formula; space group; system; theory; remark; net magnetization [μB per atom]; experiment
CrO; P42/mmc; +1.6% biaxial strain in the (001) plane; SCAN; -; 0.00; -
Ca₂Cr₂O₅; Pbam; +2% biaxial strain in the (001) plane, other dimensions held; DFT-r2SCAN; not the ground state; 0.67; -
Ba₃CoGaO₆; R-3c; -; PBE+U; -; 0.00; -
CaMnCo10; P6/mmm; -; DFT-PBE; -; 1.74; -
RuAg; P-6m2; -; DFT-PBE; doubtful; 0.43; -
half-Heusler IrMnSb; -; -; revPBE; -; 1.02; saturation moment per atom 1.27 μB (C1_b half-Heusler)
ordered EuS₀.₅Te₀.₅; P4/mmm; +2% uniaxial strain along [001]; DFT-PBE; -; 3.49; -
Cs₂LiMnF₆; Fm-3m; -; r2SCAN+rVV10; -; 0.40; -
LaMn₄In₈; I4/mmm; -; PW91; -; 0.83; -
BiFeO₃; P4mm; -; DFT-PBE; not the ground state; 1.00; BiFeO3 (perovskite): saturation moment per atom 0.01 μB (in a saturating field, 5 K, weak ferromagnetism of canted antiferromagnet, epitaxial film, SQUID magnetometry)
SnMoN2Br2; P-6m2; -; WC; doubtful; 0.17; -
TiMo; P4/mmm; -; DFT-PBE; -; 0.12; -
FeRhNi₂; P3m1; -; DFT-PBE; -; 1.19; -
CrFe12Si3; Pm-3m; -; DFT-PBE; -; 1.23; -
bcc Fe; Im-3m; -; DFT-PBE; -; 2.17; saturation moment per atom 2.22 μB (bulk)
hetaerolite (ZnMn₂O₄); -; +2.4% uniaxial strain along [001], other dimensions held; DFT-PBE; not the ground state; 1.14; -
MnCl₂; C2/m; -; rSCAN; -; 0.00; -
Mn₃NiN; P-4m2; -; AM05; -; 0.00; -
Cr₂HfAlN₄; P2/m; -; revPBE; -; 0.64; -
MoFeNi₂; Pmmm; +3% biaxial strain in the (001) plane, other dimensions held; DFT-PBEsol; -; 0.00; -
Pb2TiVS6; Pmm2; +0.8% biaxial strain in the (001) plane; DFT-HSE06; -; 0.10; -
AgFePO4; P21/c; -; DFT-r2SCAN; -; 0.00; -
AgMnW2O8; C2/c; -; PBE+U; -; 0.33; -
MnPS₃; -; two-dimensional crystal, +1.5% biaxial strain in its plane; DFT-r2SCAN; -; 1.00; -